Simulation summary

HSE06 run on CaPtGe₂ (Immm, no. 71), r2SCAN-relaxed structure, a < b < c finished: mean Fermi velocity = 7.62 ×10⁵ m/s
rev-vdW-DF2 run on CH₃I(ads) → CH₃(ads) + I(ads) on CoAl(110) with mixed Al/Co termination (remark: the program warned about an electronic state) finished: C-I distance in the transition state (breaking bond) = 2.89 Å, magnitude of the transition state's imaginary frequency (rigid slab) = 239 cm-1, net Bader charge on the adsorbate in the transition state = -0.35 e, zero-point correction to the forward barrier = -0.08 eV